Calculated properties

| Crystal | Symmetry | Case | Functional | Remark | Result |
|---|---|---|---|---|---|
| Hf3Rh2NiGa3 | No. 189 | (10-10) surface, d_slab = 12.3 Å | DFT-PBEsol | - | density of states within about 0.2 eV of the Fermi level 0.636 states/eV per atom |
| CdHg2Se2Te | No. 8 | bromine substitutional on tellurium (Br_Te), sublattice concentration 1/6 | DFT-PBEsol | - | calculated gap between filled and empty levels 0.000 eV |
| alpha-FeSi2 | - | (001) surface, d_slab = 10.2 Å | PBEsol+DMFT | - | largest lasting moment of a d shell in the paramagnet 0.150 μB; largest instantaneous moment of a d shell 1.595 μB; mass enhancement of the quasiparticles 1.139 |
| Al2Se2S3 | No. 12 | - | HSE06+D3(BJ) | - | calculated band gap 1.87 eV |
| ScHfP2 | No. 141 | - | DFT-r2SCAN | - | density of states within about 0.2 eV of the Fermi level 0.323 states/eV per atom |
| Mg3Pd3Ga2 | No. 63 | (110) surface, d_slab = 7.7 Å | HSE12s | - | work function 3.87 eV |
| Pd4Cu5 | No. 139 | (110) surface, d_slab = 22.6 Å | MEAM (force field) | - | surface energy 1.40 J/m² |
| Y3Au2Ag3 | No. 189 | (10-10) surface, d_slab = 19.1 Å | DFT-PBEsol | - | density of states within about 0.2 eV of the Fermi level 0.715 states/eV per atom |
| BaCuAs | No. 63 | - | MACE-MPA-0 (machine-learned potential) | - | volume 25.6 Å³ per atom |
| RbVOBr4 | C2 | neutral Br interstitial, 28-atom cell, from the pure elements | r2SCAN+D3(BJ) | - | formation energy 0.52 eV |
| PdSn2 | No. 225 | neutral tin vacancy (V_Sn), 24-atom supercell | optB88-vdW | - | density of states within about 0.4 eV of the Fermi level 0.437 states/eV per atom |
| MnSb2S4 | No. 2 | bromine substitutional on sulfur (Br_S) (site 2 of 4), sublattice concentration 1/16 | r2SCAN+rVV10 | not the ground state | lattice constant a 3.913 Å; lattice constant b 6.508 Å; lattice constant c 13.99 Å; mean distance from the doped site to its 3 nearest neighbours 2.919 Å; change in volume per atom 2.037 % |
| KAuBr3 | C2/m | (100) surface, 21.5 Å film | DFT-r2SCAN | - | ionization potential 5.78 eV |
| B2 CoGa | - | lead substitutional on gallium (Pb_Ga), sublattice concentration 1/16 | DFT-PBEsol | - | lattice constant a 2.867 Å; mean distance from the doped site to its 8 nearest neighbours 2.559 Å; change in volume per atom 2.916 % |
| Sc4Cu2ZnAl | No. 166 | (11-20) surface, d_slab = 9.3 Å | r2SCAN+rVV10 | - | density of states within about 0.2 eV of the Fermi level 0.879 states/eV per atom |
| Pd2Ge | P31m | Bi substituting for Ge (site 1 of 2), 1 in 9 | DFT-PBEsol | doubtful: it relaxed to a cell whose proportions differ from the given one's by over 8% | density of states within about 0.4 eV of the Fermi level 0.233 states/eV per atom |
| NbWMo2 | No. 71 | (100) surface, d_slab = 9.5 Å | DFT-HSE06 | - | calculated band gap 0.00 eV |
| ZnAs2 | No. 96 | (001) surface, d_slab = 9.7 Å | HISS | doubtful: it includes the strain energy of another functional's geometry | surface energy 0.43 J/m² |
| Y8SnSb3Te4 | No. 166 | - | DFT-PBEsol | - | formation energy -1.30 eV per atom |
| MoB3 | No. 166 | - | DFT-PBEsol | - | density of states within about 0.4 eV of the Fermi level 0.115 states/eV per atom |
| CaIr2B2 | No. 70 | (010) surface, d_slab = 6.9 Å | DFT-r2SCAN | - | density of states within about 0.2 eV of the Fermi level 0.378 states/eV per atom |
| FrSnTe3 | No. 2 | indium substitutional on tin (In_Sn), sublattice concentration 1/6 | PET-MAD-S 1.6+D3(BJ) (machine-learned potential) | - | substitution energy -0.45 eV |
| ScZr7 | Immm | - | PET-OMAD-S (machine-learned potential) | - | lowest optical phonon at the zone centre (negative if imaginary) 44.69 cm⁻¹ |
| Hf2Nb4CN5 | No. 156 | neutral niobium vacancy (V_Nb) (site 1 of 4), 48-atom supercell, elemental reference states | r2SCAN+SOC | doubtful: it includes the strain energy of another functional's geometry | formation energy 4.20 eV |
| Zr3Sn | No. 221 | arsenic substitutional on tin (As_Sn), sublattice concentration 1/8 | DFT-PBEsol | - | substitution energy -0.23 eV |
| Al6As5Sb | No. 146 | neutral antimony-on-arsenic antisite defect (Sb_As) (site 2 of 3), 48-atom supercell, elemental reference states | r2SCAN+D3(BJ) | doubtful: it includes the strain energy of another functional's geometry | formation energy 0.79 eV |
| SrMgZnGe2 | No. 119 | (100) surface, d_slab = 8.8 Å | DFT-HSE06 | - | density of states within about 0.2 eV of the Fermi level 0.250 states/eV per atom |
| ScPd2Cu | No. 69 | - | DFT-r2SCAN | - | density of states within about 0.4 eV of the Fermi level 0.310 states/eV per atom |
| Fe5Co3B8 | Cm | Mo substituting for Fe (site 2 of 4), 1 in 10 | BEEF-vdW | - | density of states within about 0.4 eV of the Fermi level 0.724 states/eV per atom; spin polarisation near the Fermi level -42.53 %; net spin moment of the cell 10.41 μB; largest spin moment on one atom 1.462 μB |
| Mn2Co4Ga2C | No. 139 | (101) surface, d_slab = 12.6 Å | DFT-r2SCAN | - | net magnetic moment 1.26 μB per atom |
| triclinic Ag2Mo2O7 | - | mercury substitutional on silver (Hg_Ag) (5-fold site), sublattice concentration 1/8 | r2SCAN+rVV10 | doubtful: it includes the strain energy of another functional's geometry | substitution energy 0.74 eV |
| ErNiC2 | No. 38 | (010) surface, d_slab = 4.5 Å | DFT-PBEsol | - | surface energy 2.26 J/m² |